Simulation summary

Q: What does B2GP-PLYP-D3(BJ)//ωB97X-D3(BJ) give for the gas-phase dissociative ionization e⁻ + PCl2(SMe) → PCl2 + SMe⁺ + 2 e⁻ (remark: not checked against measurements)?
A: The thermochemical threshold energy at 0 K is 11.75 eV.

Q: What does PBE0-D3(BJ)//ωB97X-D3(BJ) give for dissociative electron attachment to gas-phase TaO(NH2)3 yielding Ta(NH2)3⁻ + O (remark: not checked against measurements)?
A: The thermochemical threshold energy at 0 K is 8.30 eV.

Q: What does B2GP-PLYP-D3(BJ)//ωB97X-D3(BJ) give for the reaction Ga(CF3)2(g) + e⁻ → Ga(CF3)⁺(g) + CF3⁻(g) + e⁻ (remark: not checked against measurements)?
A: The thermochemical threshold energy at 0 K is 7.92 eV.

Q: What does PBE0-D3(BJ)//ωB97X-D3(BJ) give for the gas-phase dissociative electron attachment e⁻ + P(O)H → PH⁻ + O (remark: not checked against measurements)?
A: The thermochemical threshold energy at 0 K is 4.62 eV.

Q: What does PBE0-D3(BJ)//ωB97X-D3(BJ) give for the gas-phase ion-pair formation e⁻ + Co(CO)2(NO)(NH3) → Co(CO)2(NO)⁻ + NH3⁺ + e⁻ (remark: not checked against measurements)?
A: The thermochemical threshold energy at 0 K is 9.22 eV.

Task: estimate the r2SCAN-D4//ωB97X-D3(BJ) result for the formation of the LaBr2⁺/Br⁻ ion pair in electron collisions with free LaBr3 molecules (remark: not checked against measurements).
Answer: thermochemical threshold energy at 0 K 7.28 eV

Task: estimate the PBE0-D3(BJ)//ωB97X-D3(BJ) result for the gas-phase dissociative ionization e⁻ + HfCp(OMe)2 → Hf(OMe)2⁺ + Cp + 2 e⁻ (remark: not checked against measurements).
Answer: thermochemical threshold energy at 0 K 10.26 eV

Task: estimate the r2SCAN-D4//ωB97X-D3(BJ) result for the gas-phase dissociative electron attachment e⁻ + TiCl3(acac) → TiCl3⁻ + acac (acac: acetylacetonato) (remark: not checked against measurements).
Answer: thermochemical threshold energy at 0 K 2.24 eV

Q: What does B2GP-PLYP-D3(BJ)//ωB97X-D3(BJ) give for the gas-phase dissociative ionization e⁻ + SeMeCl → SeCl⁺ + CH3 + 2 e⁻ (remark: not checked against measurements)?
A: The thermochemical threshold energy at 0 K is 11.80 eV.

Task: estimate the ωB97M-V//ωB97X-D3(BJ) result for electron-impact cracking of InClI gas to InI⁺ + Cl + 2e⁻ (remark: not checked against measurements).
Answer: thermochemical threshold energy at 0 K 10.80 eV

Task: estimate the CCSD(T)//ωB97X-D3(BJ) result for the dissociative attachment process e + AlF2 → F⁻ + AlF in the gas phase (remark: not checked against measurements).
Answer: thermochemical threshold energy at 0 K 1.19 eV

Q: What does PBE0-D3(BJ)//ωB97X-D3(BJ) give for the gas-phase ion-pair formation e⁻ + Ni(allyl) → Ni⁻ + allyl⁺ + e⁻ (remark: not checked against measurements)?
A: The thermochemical threshold energy at 0 K is 9.02 eV.

Task: estimate the PBE0-D3(BJ)//ωB97X-D3(BJ) result for the gas-phase dissociative ionization e⁻ + CFClBr → CFBr + Cl⁺ + 2 e⁻ (remark: not checked against measurements).
Answer: thermochemical threshold energy at 0 K 15.82 eV

Task: estimate the PBE0-D3(BJ)//ωB97X-D3(BJ) result for the gas-phase dissociative ionization e⁻ + ZnEt(OMe) → ZnEt + OCH3⁺ (rearranged) + 2 e⁻ (remark: not checked against measurements).
Answer: thermochemical threshold energy at 0 K 10.80 eV

Q: What does ωB97M-V//ωB97X-D3(BJ) give for the gas-phase dissociative electron attachment e⁻ + SiH(NHtBu) → SiH + NHtBu⁻ (remark: not checked against measurements)?
A: The thermochemical threshold energy at 0 K is 3.64 eV.

Q: What does B2GP-PLYP-D3(BJ)//ωB97X-D3(BJ) give for the gas-phase dissociative electron attachment e⁻ + BMe2(OtBu) → BMe2 + OtBu⁻ (remark: not checked against measurements)?
A: The thermochemical threshold energy at 0 K is 3.95 eV.

Task: estimate the B2GP-PLYP-D3(BJ)//ωB97X-D3(BJ) result for fragmentation of a free TaH molecule into Ta⁺ + H⁻ by inelastic electron scattering (remark: not checked against measurements; includes a large, rough spin-orbit shift; a ground state's spin is unsure; an atom's spin-orbit lowering may be too small).
Answer: thermochemical threshold energy at 0 K 9.38 eV

Q: What does PBE0-D3(BJ)//ωB97X-D3(BJ) give for the gas-phase dissociative electron attachment e⁻ + BMe3(NMe3) → BMe2(NMe3) + CH3⁻ (remark: not checked against measurements)?
A: The thermochemical threshold energy at 0 K is 3.94 eV.

Task: estimate the CCSD(T)//ωB97X-D3(BJ) result for the gas-phase reaction e + ZnF → F⁺ + Zn + 2e (remark: not checked against measurements).
Answer: thermochemical threshold energy at 0 K 20.27 eV

Q: What does ωB97M-V//ωB97X-D3(BJ) give for the gas-phase dissociative ionization e⁻ + Al(iBu)Cl2 → Al(iBu)Cl + Cl⁺ + 2 e⁻ (remark: not checked against measurements)?
A: The thermochemical threshold energy at 0 K is 18.16 eV.

Q: What does r2SCAN-D4//ωB97X-D3(BJ) give for the gas-phase dissociative electron attachment e⁻ + AsMe2(NCO) → AsMe(NCO) + CH3⁻ (remark: not checked against measurements)?
A: The thermochemical threshold energy at 0 K is 2.60 eV.

Task: estimate the ωB97M-V//ωB97X-D3(BJ) result for the gas-phase dissociative ionization e⁻ + AlMe2(CH2Ph) → AlMe(CH2Ph)⁺ (rearranged) + CH3 + 2 e⁻ (remark: not checked against measurements).
Answer: thermochemical threshold energy at 0 K 9.24 eV

Q: What does PBE0-D3(BJ)//ωB97X-D3(BJ) give for the electron-induced loss of a singly charged oxygen cation from gas-phase VOCl3 leaving neutral VCl3 and 2 free electrons (remark: not checked against measurements)?
A: The thermochemical threshold energy at 0 K is 19.05 eV.

Q: What does B2GP-PLYP-D3(BJ)//ωB97X-D3(BJ) give for the gas-phase DEA channel Ni(CO)2(PF3) + e⁻ → Ni(CO)2 + PF3⁻ (remark: not checked against measurements)?
A: The thermochemical threshold energy at 0 K is 1.88 eV.